r²SCAN+rVV10 gives hexagonal Ti(0001)/trigonal Mg₄Ta₂O₉(0001) (remark: this method failed a lab check: work of separation) a work of separation of 2.26 J/m².
r²SCAN+rVV10 gives P63/mcm Hf5Al3N(10-10) on Fd-3m ZnGa2O4(110) (remark: this method failed a lab check: work of separation) a work of separation of 2.87 J/m².
r²SCAN+rVV10 gives Au(111) on Ta2O5(100) (B-type pentoxide structure) (remark: this method failed a lab check: a work of adhesion's change between two substrates) a work of separation of 0.59 J/m², a work of adhesion (at most twice the metal's surface energy) of 0.59 J/m² and a contact angle of 121 degrees.
r²SCAN+rVV10 predicts that B3 BeTe(110)/tetragonal AlInAs₂(100) [zincblende (110)], lattice match 2 has a work of separation of 1.45 J/m², a shortest distance across of 2.23 Å and an interface dipole of -0.10 eV.
r²SCAN+rVV10 predicts that B1 CdO(100)/monoclinic ZrO₂(111̄) has a work of separation of 1.12 J/m², a shortest distance across of 2.12 Å and an interface dipole of -1.67 eV.
r²SCAN+rVV10 gives monoclinic NbTe₂(201̄)/trigonal SnS₂(0001) (remark: this method failed a lab check: work of separation) a work of separation of 0.29 J/m².
r²SCAN+rVV10 gives a Zn(0001)/KTaO₃(110) stack (remark: this method failed a lab check: a work of adhesion's change between two substrates) a work of separation of 0.55 J/m², a work of adhesion (at most twice the metal's surface energy) of 0.55 J/m² and a contact angle of 93 degrees.
r²SCAN+rVV10 gives cubic FeRh(110)/cubic GaSb(110) (remark: this method failed a lab check: work of separation) a work of separation of 2.16 J/m².
r²SCAN+rVV10 gives orthorhombic LaGaO₃(110)/hexagonal BeO(0001)A a work of separation of 2.45 J/m², a shortest distance across of 1.50 Å and an interface dipole of 0.66 eV.
r²SCAN+rVV10 gives hexagonal NbSi₂(0001)/half-Heusler NbFeSb(110) (remark: this method failed a lab check: work of separation) a work of separation of 3.38 J/m².
r²SCAN+rVV10 predicts that hexagonal InGaO₃(0001)/orthorhombic Na₂S₅(110) has a work of separation of 0.47 J/m², a shortest distance across of 2.27 Å and an interface dipole of 0.83 eV.
r²SCAN+rVV10 gives rhombohedral Zr₃O(101̄1)/cubic Cu₃TaS₄(100) (remark: this method failed a lab check: work of separation) a work of separation of 2.16 J/m².
r²SCAN+rVV10 gives orthorhombic HfSi(001)/tetragonal TeO₂(110) (remark: this method failed a lab check: work of separation) a work of separation of 1.77 J/m².
r²SCAN+rVV10 gives orthorhombic InOF(100)/tetragonal Ga₂Te₅(101) a work of separation of 1.15 J/m², a shortest distance across of 1.89 Å and an interface dipole of 1.42 eV.
r²SCAN+rVV10 gives tetragonal CdGeAs₂(101)/tetragonal Cu₂HgSiTe₄(001) a work of separation of 0.51 J/m², a shortest distance across of 2.40 Å and an interface dipole of -0.10 eV.
r²SCAN+rVV10 predicts that FeSi-type PdGa(100)/orthorhombic AlGaN₂(010) [wurtzite (10-10)] (remark: this method failed a lab check: work of separation) has a work of separation of 2.07 J/m².